Y5Fe2Te2 in Cmcm was studied in r2SCAN+rVV10, where its net spin moment equals 0.00 μ_B/atom.

Zr6CuBi2 in P-62m was studied in r2SCAN meta-GGA, where its elongation of the Wulff shape equals 1.12, its flatness of the Wulff construction equals 1, its largest {hkl} Wulff area fraction equals 37 %, its average surface energy of the equilibrium crystal shape equals 1.50 J m-2, its energy of formation of a 5 nm nanocrystal equals -0.109 eV per atom and its particle sphericity from the Wulff construction equals 0.96.